First-principles data

At the PET-OMat-S (machine-learned potential) level, a neutral N vacancy (site 2 of 3) in Ta2Nb3C2N3 (P3m1) (40-atom cell, from the pure elements) shows a formation enthalpy of 3.8 eV.

At the HSEsol level, LuVO3 (Pnma) shows a calculated energy gap of 2.3 eV.

At the HSE level, FeBi2 (101) (#140) (8.7 Å thick layer) (remark: doubtful: the result may have an error that comes from the set-up or the analysis) shows a maximum local spin moment of 3.099 Bohr magnetons.

At the HSE level, SmCo2Ge2 (#139) shows a D(E) averaged from about 0.2 eV below to about 0.2 eV above E_F of 0.491 states/eV per atom, a degree of spin polarisation around E_F of 47.57 % and a maximum local spin moment of 5.705 Bohr magnetons.

At the PBEsol+DMFT level, PtNiAl2 (#225) shows a largest screened d-shell local moment in the paramagnetic phase of 0.067 Bohr magnetons, a largest instantaneous d-shell magnetic moment of 0.931 Bohr magnetons and a mass enhancement m*/m of 1.139.

At the GGA-PBEsol level, a neutral antimony monovacancy in Cs2Li4AsSb (#25) (32-atom cell, μ_i = μ_i(pure element)) shows a formation enthalpy of 3.5 eV.

According to PET-OMat-S (machine-learned potential), a neutral rubidium monovacancy in RbK2I3 (#164) (24-atom cell, μ_i = μ_i(pure element)) has a formation enthalpy of 3.2 eV.

According to GGA-PBEsol, Sc2HfIr2 (#164) has an E_form of -0.8 eV atom⁻¹.

At the r²SCAN level, a neutral platinum antisite on the tungsten site in W2Mo7Pt3 (#6) (24-atom supercell) shows a D(E) averaged from about 0.4 eV below to about 0.4 eV above E_F of 0.725 states/eV per atom.

According to GGA-PBEsol, an antimony-on-germanium substitution (site 3 of 5) in Ge5Si2C (#6) (1 in every 20 substituted) has an energy of substitution of 0.3 eV.

According to GGA-PBEsol, Be2Hf (11-20) (#191) (11.3 Å thick layer) has a work function Φ of 4.3 eV.

At the PBEsol+D4 level, NaCl-type AmP (001) (11.3 Å thick layer) shows a D(E) averaged from about 0.2 eV below to about 0.2 eV above E_F of 1.506 states/eV per atom, a degree of spin polarisation around E_F of 98.98 % and a maximum local spin moment of 5.804 Bohr magnetons.

According to TM, CaNi4Ge6 (#121) has a calculated energy gap of 0.0 eV.

According to DFT-LDA, Ca3Ag2F8 (100) (#10) (20.0 Å thick layer) (remark: doubtful: the result may owe much to the strain of another method's geometry) has a calculated min. direct gap of 1.972 eV.

According to PBEsol+DMFT, the (11-20) surface of RuCo3 (P-6m2) (5.1 Å film) has a largest screened d-shell local moment in the paramagnetic phase of 1.400 Bohr magnetons, a largest instantaneous d-shell magnetic moment of 1.796 Bohr magnetons and a mass enhancement m*/m of 2.951.

According to HSE, SrNbO3 (11-20) (#167) (11.4 Å thick layer) has a work function Φ of 2.5 eV.